Computed values

transition-state theory on optB88-vdW//r²SCAN+rVV10 predicts that the reaction C7H5O* + H2O → benzaldehyde + OH* at a full inhibitor layer of benzaldehyde (bound by benzaldehyde → C7H5O* + ½ H2; 2.0 per nm²) on bare W(110) (1.48 nm² cell, gas at 10 Pa) (remark: r2SCAN+rVV10 missed its lab check on layers' densities and losses) has a log10 of the reverse rate constant in s⁻¹ (250 °C) of 1.6, a Arrhenius activation energy of desorption of the gaseous product (250 °C) of 4.08 eV, a log10 of the rate constant of desorption of the gaseous product in s⁻¹ (250 °C) of -18.5 and a log10 of the reaction probability per collision (250 °C) of -23.9.
transition-state theory on r²SCAN+rVV10 gives the reaction MoCl5 → MoCl4* + Cl* at a full inhibitor layer of butylphosphonic acid (bound by BuPO3H2 → PC4H10O3* + ½ H2; 5.6 per nm²), less one molecule per cell, on clean TiN(100) (1.78 nm² surface unit cell, gas-phase pressure of 10 Pa) (remark: not checked against measurements; a product has no bond to the surface, and might desorb; an unconfirmed saddle; each molecule is taken to wait as the bound ion; with estimated vibrations) a log10 of the reverse rate constant in s⁻¹ (400 °C) of 4.4.
transition-state theory on r²SCAN+rVV10 gives the reaction RuO4 → RuO3* + O* at a full inhibitor layer of acetylacetone (enol) (bound by Hacac → C5H7O2* + ½ H2; 2.5 per nm²) on bare Ru(0001) (1.57 nm² cell, gas at 10 Pa) (remark: not checked against measurements; the inhibitors move aside, over an unknown barrier; with estimated vibrations) a log10 of the reverse rate constant in s⁻¹ (250 °C) of 2.5 and a log10 of the reaction probability per collision (250 °C) of 0.0.
transition-state theory on HSE06-D3(BJ)//r²SCAN+rVV10 predicts that the reaction [C2H5O]* + Mo(NtBu)2(NMe2)2 → NMe2* + [C2H5O]Mo(NtBu)2(NMe2) (Mo(NtBu)2(NMe2)2 = bis(tert-butylimido)bis(dimethylamido)molybdenum) at a full inhibitor layer of ethanol (bound by EtOH + OH* → C2H5O* + H2O; 5.4 per nm²) on amorphous Al2O3 with 7.2 OH per 100 Å² of surface (1.11 nm² surface unit cell, gas-phase pressure of 10 Pa) (remark: not checked against measurements; from a constrained structure, not a true saddle; in the adsorbed product the ligand only bridges to the surface; one patch of a glass that a learned potential made; the constraint may raise the top; the products lie above the transition state; the slab has a lower form; with estimated vibrations) has a log10 of the reverse rate constant in s⁻¹ (250 °C) of 9.0.
transition-state theory on optB88-vdW//r²SCAN+rVV10 gives the reaction O-H* + Hf(NMe2)4 → O-Hf(NMe2)3* + HNMe2 (Hf(NMe2)4 = tetrakis(dimethylamido)hafnium) at a full inhibitor layer of hexamethyldisilazane (bound by SiMe3(NHSiMe3) + H* → SiC3H9* + SiC3H11N; 2.5 per nm²) on amorphous HfO2 with 6.7 OH per 100 Å² of surface (1.19 nm² surface unit cell, gas-phase pressure of 10 Pa) (remark: not checked against measurements; a surface atom is drawn up, over an unknown barrier; one patch of a glass that a learned potential made; the top may be a constrained point on the way into the layer; with estimated vibrations) a log10 of the reverse rate constant in s⁻¹ (250 °C) of 4.4.
transition-state theory on optB88-vdW//r²SCAN+rVV10 predicts that the reaction HfCp(NMe2)3 → C11H22HfN3* + H* (by C-H scission; HfCp(NMe2)3 = (cyclopentadienyl)tris(dimethylamido)hafnium) at a full inhibitor layer of diethyl sulfide (bound by Et2S → C4H9S* + ½ H2; 2.7 per nm²) on clean (111) surface of copper (1.48 nm² surface unit cell, gas-phase pressure of 10 Pa) (remark: not checked against measurements; a product has no bond to the surface, and might desorb; an unconfirmed saddle; with estimated vibrations) has a log10 of the reverse rate constant in s⁻¹ (250 °C) of 11.3.
transition-state theory on HSE06-D3(BJ)//r²SCAN+rVV10 predicts that the reaction MoO2Cl* + H2 → MoHO2* + HCl on AlN(0001), with NH2 on three in four of the top Al atoms and NH3 on the rest, carrying the product of N-H* + MoO2Cl2 → N-MoO2Cl* + HCl (1.00 nm² cell, gas at 10 Pa) (remark: not checked against measurements; the adsorbed by-product has given its proton to another atom; the polar slab has an unscreened field; the precursor's own reaction is doubtful; the reference surface relaxed to a lower form) has a log10 of the reverse rate constant in s⁻¹ (250 °C) of 10.1, a Arrhenius activation energy of desorption of the gaseous product (250 °C) of 0.52 eV and a log10 of the rate constant of desorption of the gaseous product in s⁻¹ (250 °C) of 11.2.
transition-state theory on HSE06-D3(BJ)//r²SCAN+rVV10 gives the reaction O-H* + HfI4 → O-HfI3* + HI on amorphous MoO3 with 4.1 OH per nm² (a model of molybdenum's native oxide) (1.46 nm² cell, gas at 10 Pa) (remark: r2SCAN+rVV10 missed its lab check on sticking probabilities; one patch of a glass that a learned potential made) a log10 of the reverse rate constant in s⁻¹ (250 °C) of 8.2 and a log10 of the reaction probability per collision (250 °C) of 0.0.
transition-state theory on optB88-vdW//r²SCAN+rVV10 gives the reaction N-H* + MoCl5 → N-MoCl4* + HCl on a-Si3N4 surface bearing 4.3 NH2 groups and 4.3 NH groups per nm² (1.16 nm² surface unit cell, gas-phase pressure of 10 Pa) (remark: r2SCAN+rVV10 missed its lab check on sticking probabilities; its edge-sharing tetrahedra may be unusually reactive; one patch of a glass that a learned potential made; the adsorbed by-product has given its proton to another atom; the slab has a lower form) a log10 of the reverse rate constant in s⁻¹ (250 °C) of 11.2.
transition-state theory on rev-vdW-DF2//r²SCAN+rVV10 gives the reaction Ru(dmbd)(CO)3 → C9H9O3Ru* + H* (by C-H scission; Ru(dmbd)(CO)3 = tricarbonyl(2,3-dimethylbutadiene)ruthenium) on clean (111) surface of platinum (1.07 nm² surface unit cell, gas-phase pressure of 10 Pa) (remark: this method missed its lab check on sticking probabilities; its electronic state is in doubt; with estimated vibrations) a log10 of the reverse rate constant in s⁻¹ (250 °C) of 7.3 and a log10 of the reaction probability per collision (250 °C) of 0.0.
transition-state theory on r²SCAN+rVV10 predicts that the reaction [C5H7O2]* + MoCl5 → Cl* + [C5H7O2]MoCl4* at a full inhibitor layer of acetylacetone (enol) (bound by Hacac → C5H7O2* + ½ H2; 3.3 per nm²) on bare Mo(110) (1.54 nm² cell, gas at 10 Pa) (remark: not checked against measurements; each molecule is taken to wait as the bound ion; from a constrained structure, not a true saddle; with estimated vibrations) has a log10 of the reverse rate constant in s⁻¹ (400 °C) of 5.0.
transition-state theory on r²SCAN+rVV10 gives the reaction SiMe2(NMe2)2 → C6H17N2Si* + H* (by C-H scission; SiMe2(NMe2)2 = bis(dimethylamino)dimethylsilane) on bare C54-TiSi2(001) (1.57 nm² cell, gas at 10 Pa) (remark: this method missed its lab check on sticking probabilities; other bonds change too; the slab has a lower form) a log10 of the reverse rate constant in s⁻¹ (250 °C) of 9.5.